Computed values

compound  space group  case  theory  remark  result
the first transition state in the aqueous cleavage of the Si-O bond of Si(GeH3)3-OH (a cluster model of SiGe) by water  -  3 further explicit waters, in pure water, associative path; at this point: Si-O forms and H transfer  ωB97M-V/SMD//B3LYP-D4  the vibrations don't confirm a saddle  Wiberg index of the scissile Si–O bond to the leaving group 0.66; IAO atomic charge at the Si centre 0.87 e; leaving-oxygen IAO charge -0.86 e; Wiberg index for the partially formed Si-O bond 0.45
GaN  -  Be_i, charge +2, atom: Be with 3 N at 1.68 Å and 6 Ga at 2.26 to 2.60 Å, part of the defect  HSE06 ΔSCF on r2SCAN geometries  such values missed their lab check, which had only other elements  Be 1s core-level shift with respect to Be_Ga in the -1 charge state 2.86 eV
Y at the Cu(111)/Ru(0001) coincidence interface  -  0.72 nm² of interface per solute atom, supercell with 13:12 surface cells, rotation angle 16.1°, in-plane strains in Ru of -2.7% and -2.7%  r2SCAN  not checked against measurements; an idealized interface, with no sites tried inside the Ru; the conductor would break within itself first  ΔE_seg^s, bulk Cu substitutional site → Cu fracture surface (negative if segregation is favored) -1.71 eV
alpha-Al2O3  R-3c  Ca on Al's site next to Ca on Al's site, charge -1, spin 1/2, about C1 symmetry, nucleus: Al with 6 O at 1.84 to 1.99 Å, 1.85 Å from the atom with the most spin  DD-PBE0 on HSE06 geometries  the isotropic part lacks core polarization  ²⁷Al Fermi contact coupling A_iso -12.6 MHz; axial part b of the aluminum-27 hyperfine interaction (A∥ = A_iso + 2b) 1.00 MHz
[Hg(C2H3O2)(OH)(H2O)2] in aqueous solution  -  distorted seesaw, singlet, ligand bound by 1 carboxyl O; ligand, in any protonation state: acetate  B3LYP-D4/C-PCM with no outer waters  -  Hg-O(carboxy) bond length 2.073 Å; bond length R(Hg–OH) 2.020 Å; min. Hg–water bond length 2.729 Å; Hg–H2O bond length (max) 2.776 Å
cubic Y2O3  Ia-3  Al on Y's site next to N on O's site, charge +3, C1 symmetry, local vibrational mode: the 6th highest of 6  r2SCAN  may lie within the host's longitudinal optical band  fraction of the mode's kinetic energy localized on the defect's N atom 0.31; fractional contribution to the kinetic energy of the mode from one oxygen atom located 1.51 Å from the defect nitrogen 0.13; fractional contribution to the kinetic energy of the mode from one oxygen atom located 1.48 Å from the defect nitrogen 0.12; fractional contribution to the kinetic energy of the mode from one oxygen atom located 1.78 Å from the defect aluminum 0.09; fraction of the mode's kinetic energy localized on the defect's Al atom 0.08; fractional contribution to the kinetic energy of the mode from one oxygen atom located 1.76 Å from the defect aluminum 0.03
the transition state in the aqueous oxidation of the Si-Ge bond of SiH3-GeH3 (a cluster model of SiGe) by peracetic acid with HF  -  3 further explicit waters, etchant at 1 mol/L, its parts already together, one-step oxidation; at this point: Si-O forms, Ge-O forms, Si-Ge breaks, O-O breaks and 2 H transfers  ωB97M-V/SMD//B3LYP-D4  -  Wiberg index of the scissile Si–Ge bond to the leaving group 0.75; IAO atomic charge at the Si centre 0.65 e; leaving-germanium IAO charge 0.17 e; Wiberg index for the partially formed Si-O bond 0.40
amorphous SiO2 with 4.1 OH per nm²  -  band of the symmetric Si-C stretch of CH3 bonded to Si (one mode per cell) at the reacting site before the step O-H* + O-SiMe2(NMe2)* → (O)2SiMe2* + HNMe2 (earlier: SiMe2(NMe2)2 binds at O-H and loses NMe2 as HNMe2), 1.5 nm² cell  PBEsol  one small patch, and a learned potential made the glass  average length of the stretching bonds 1.857 Å
amorphous InGa3Zn2O8 capped with amorphous Al2O3  -  O atom (bonded to 1 Ga at 1.82 Å, 1 Zn at 1.98 Å and 1 In at 2.08 Å; 1.6 Å from the defect's centre; 3.0 Å into the amorphous InGa3Zn2O8 from the interface) at interstitial H (charge +1; 1.6 Å into the amorphous InGa3Zn2O8 from the interface) in a stack  PBEsol ΔSCF on HSE06 geometries  atoms' shifts narrowly missed their lab check; one small model of the interface  oxygen 1s binding energy minus its average over the interior of the amorphous InGa3Zn2O8 lacking the defect 0.38 eV; initial-state (IS) core-level shift ΔEIS of O 1s, with the mean binding energy inside the defect-free amorphous InGa3Zn2O8 taken as zero 0.26 eV; O 1s CLS, screening part (ref. mean line inside defect-free a-InGa3Zn2O8) 0.12 eV
monoclinic ZrO2  P21/c  Ga on Zr's site, charge 0, spin 1/2, about C1 symmetry, nucleus: O with 3 Zr at 2.05 to 2.20 Å, 2.73 Å from the atom with the most spin  r2SCAN on HSE06 geometries  a lower, rearranged state exists; in a test radical the isotropic part was over 25% off the all-electron value  a_iso(¹⁷O) -13.3 MHz; electron–nuclear dipolar coupling constant T for ¹⁷O (A∥ = A_iso + 2T) -10.9 MHz
otherwise hydrogen-terminated Si(111) surface  -  band of the Si-H stretch of SiH bonded to three Si (one mode per cell) at the reacting site after the step Si2H6(g) → Si2H5* + H* (at two neighbouring top atoms (bare Si and bare Si)), 1.2 nm² per periodic cell  r2SCAN+rVV10  the product may have lower forms  ω_harm 2141 cm-1; Morse-estimated fundamental ν01 2062 cm-1; harmonic frequency with H replaced by D 1540 cm-1
Si–Si bond cleavage in the SiGe cluster model Si(OH)3-Si(SiH3)(GeH3)2 by HF2⁻ in aqueous solution  -  3 added explicit waters, c(etchant) = 1 mol/L, along the associative path  ωB97M-V/SMD//B3LYP-D4  this method missed its lab check; the change with temperature is unreliable  largest free energy barrier at 80 °C measured from the reactants or any preceding minimum 63.7 kJ mol⁻¹; log10 of the pseudo-first-order Eyring rate constant per bond in s⁻¹ at 80 °C and 1 mol/L etchant 3.4
zinc-blende GaAs  F-43m  Ga on As's site next to a vacancy of As, charge +2, spin 1/2, about Cs symmetry, nucleus: Ga with 1 Ga at 2.35 Å and 2 As at 2.43 to 2.44 Å, 2.35 Å from the atom with the most spin  PBEsol on HSE06 geometries  probably depends on the cell's size  atomic spin population (Voronoi partitioning) 0.001 electrons
bond-breaking step HCOOH* → HCO* + OH* on Ru(10-15) with a pre-adsorbed (EtCp) layer of 1.8 nm⁻²  -  slab cell with a surface area of 1.69 nm²  RPBE//rev-vdW-DF2  an adsorbed state may be short-lived  ETS − EIS, with the adsorbed reactant as initial state 0.57 eV
InP  F-43m  recoiling P atom, bonded to 4 In, 144-atom cell at 0 K, kicked about 3° off [-1-1-1], 3° from pointing at a bonded neighbour, on a line that passes 0.1 Å from the In atom 2.5 Å ahead  r2SCAN molecular dynamics  not checked against measurements; may be off, as a trajectory didn't conserve energy well; from the kinematics of one head-on collision with a free atom  threshold H ion energy for any lasting displacement damage 134 eV; threshold He ion energy for any lasting displacement damage 40.5 eV; threshold B ion energy for any lasting displacement damage 21.4 eV; threshold F ion energy for any lasting displacement damage 17.4 eV; threshold Ar ion energy for any lasting displacement damage 16.7 eV; threshold As ion energy for any lasting displacement damage 19.8 eV
otherwise clean Si(001)-(2×1) surface whose top layer is Ge  -  reaction CH2* → CH* + H* (decomposition of an adsorbed fragment; the group's H moves to a surface Ge atom that is three or more bonds from its site) bridging neighbouring atoms of two dimers in one row (Ge and Ge), A_cell = 2.36 nm²  r2SCAN+rVV10  not checked against measurements; a state with two lone dangling bonds may have a lower, spin-polarized form; the surface rearranged as it relaxed  reaction energy 1.49 eV